Calculated properties

(110)-oriented ZnAlON surface (Pmc2_1), ZnAlON-terminated, with ZnAlON beneath, from the bulk band edges by r2SCAN => valence band maximum below the vacuum level 5.90 eV
(21-30)-oriented Na2OsO4 surface (P-62m), O-terminated, with NaO (out of NaO2), O, Na, Os (out of NaOs) and O beneath, from the bulk band edges by r2SCAN => EA 3.75 eV
(01-15)-oriented SrCa2V2O8 surface (R-3), O-terminated, with O and O beneath by r2SCAN => displacement of surface oxygen atoms away from the middle of the slab -0.34 Å
(111)-oriented YOF surface (P2_1/c), F-terminated, with O beneath, from the bulk band edges by HSE06 => EA 0.68 eV
LuTa0.65Nb0.35O4 (C2/c), random alloy by HSE06 => calculated band gap 5.32 eV
Sr2V0.75Ti0.25O4 (I4/mmm), random alloy by r2SCAN+U => E_form -3.10 eV atom⁻¹
(001)-oriented Ca5Se4S surface (Immm), terminated by a half layer of CaSe, with CaSe and CaS beneath, from the bulk band edges by HSE06 => valence band maximum below the vacuum level 5.27 eV
α-Al2O3 (R-3c), F on O's site next to Ge on Al's site by PBE0 => complex binding energy (positive means attraction) for (F_O–Ge_Al)^+2 from F_O^+1 + Ge_Al^+1 -0.63 eV, complex binding energy (positive means attraction) for (F_O–Ge_Al)^0 from F_O^+1 + Ge_Al^-1 1.37 eV
(100)-oriented Y3Ir2Ge3 surface (Cmcm), Y3Ir2Ge3-terminated, with Y3Ir2Ge3 beneath by r2SCAN => surface energy 1.65 J m-2
La2Zn2O5 (Pnma), Al at the Zn position (Al_Zn), 4a position (0, 0, 0), optimal growth conditions for forming this defect by r2SCAN with HSE06 band edges (remark: further charges may be stable) => defect formation energy E^f for a mid-gap Fermi level 0.15 eV
ScNbIr2Sb2 (Pmn21), (001) surface, ending in half a plane of Ir over ScSb, from the bulk band edges by r2SCAN => EA 3.50 eV
Ti2Ni2GaSb (I-42d), O at the Sb position (O_Sb) by r2SCAN with HSE06 band edges => number of unpaired electrons (q = +1) 0.00, number of unpaired electrons (q = 0) 1